Simulation summary

r2SCAN on HSE06 geometries run on bixbyite In2O3 (Ia-3), F on O's site next to Zn on In's site, charge +1, spin 1/2, on the In site with 6 O at a mean 2.19 Å, about C1 symmetry, nucleus: O with 1 Zn at 2.06 Å and 3 In at 2.22 to 2.38 Å, with the most spin (remark: in a test radical the isotropic part was over 25% off the all-electron value) finished: isotropic ¹⁷O hyperfine constant A_iso = -61.8 MHz, anisotropic part b of the ¹⁷O hyperfine interaction (A∥ = a_iso + 2b) = -58.6 MHz
DFT-HSE06 run on monoclinic ZrO₂ (P2₁/c), Zr-site Au, charge 0, spin 1/2, about C1 symmetry, nucleus: O with 3 Zr at 2.08 to 2.18 Å and 1 O at 2.38 Å, 2.38 Å from the atom with the most spin (remark: this charge is never the stable one) finished: isotropic ¹⁷O hyperfine constant A_iso = -34.6 MHz, anisotropic part b of the ¹⁷O hyperfine interaction (A∥ = a_iso + 2b) = -28.4 MHz, ¹⁷O C_Q = -2.24 MHz, quadrupolar asymmetry parameter η_Q = 0.41, spin density integrated over the atom's Voronoi cell = 0.169 electrons, atomic s spin population ρ_s (PAW sphere) = 0.005 electrons
PBEsol on HSE06 geometries run on monoclinic HfO₂ (P2₁/c), Sn–Sn complex (Sn_Hf–Sn_Hf), charge -1, spin 1/2, about C1 symmetry, nucleus: O with 3 Hf at 2.14 to 2.19 Å and 1 Sn at 2.30 Å, 2.3 Å from the atom with the most spin (remark: this charge is never the stable one) finished: isotropic ¹⁷O hyperfine constant A_iso = -90.3 MHz, anisotropic part b of the ¹⁷O hyperfine interaction (A∥ = a_iso + 2b) = -12.3 MHz, ¹⁷O C_Q = -1.14 MHz, spin density integrated over the atom's Voronoi cell = 0.096 electrons
r2SCAN on HSE06 geometries run on tetragonal SrTiO₃ (I4/mcm), Ti-site Os, charge +3, spin 1/2, about C1 symmetry, nucleus: O with 1 Os at 1.82 Å, 1 Ti at 2.22 Å and 2 Sr at 2.77 to 2.82 Å, 1.82 Å from the atom with the most spin (remark: some of the distortion may be the host's own; in a test radical the isotropic part was over 25% off the all-electron value) finished: isotropic ¹⁷O hyperfine constant A_iso = 2.43 MHz, anisotropic part b of the ¹⁷O hyperfine interaction (A∥ = a_iso + 2b) = -2.05 MHz